Within DFT (PBE), the (100) surface of Pd2GeSi (P21) (9.8 Å film) (remark: doubtful: it includes the strain energy of another functional's geometry) is found to have a surface energy σ of 0.6 J/m2.
A neutral vacant Ga site (Vac_Ga) (3-fold site) in C1 Ga2 S1 (R3m, rhombohedral) (calculated in a cell of 28 atoms) was studied in DFT (PBEsol), where its largest atomic spin magnetic moment equals 0.247 Bohr magnetons.
B4 Nb1 Ta5 (P4/m, tetragonal) was studied in PET-OMat-S (machine-learned potential), where its modulus of rigidity (Hill average) equals 165.5 GPa, its VRH Young's modulus equals 408.9 GPa, its maximum zone-centre phonon frequency ω_max of the modelled cell equals 599.0 cm^-1, its mixing enthalpy with respect to P4/mbm Nb3B2 and P4/mbm Ta3B2 equals 2.414 meV atom⁻¹, its Poisson's ratio ν_H in the Hill approximation equals 0.235 and its speed of sound (longitudinal, polycrystalline) equals 5.939 km s⁻¹.
Pt3 S1 Se5 (Cm, monoclinic) was studied in PBE+D3(BJ), where its DOS near E_F (about ±0.2 eV) equals 0.208 states/eV per atom.
Cd substituting for Li in Li2BaSrF6 (P4/mmm) (25% Cd) was studied in DFT (PBEsol), where its net spin magnetic moment per cell equals 1 Bohr magnetons and its largest atomic spin magnetic moment equals 0.244 Bohr magnetons.
a (100)-oriented Al2 As3 Ga1 surface (I-4m2, tetragonal) (6.0 Å slab) was studied in DFT (PBE), where its ionization potential (IP) equals 5.2 eV.
A 2D sheet of S1 Te1 W1 was studied in DFT (PBE) (remark: doubtful), where its ionization potential (IP) equals 4.3 eV.
Within DFT (PBE), a neutral vacant Ge site (Vac_Ge) in Ge1 Si1 (R-3m, rhombohedral) (calculated in a cell of 52 atoms) is found to have an average outward movement of the atoms coordinating the defect site of -0.281 Å and a max. displacement of host atoms of 0.349 Å.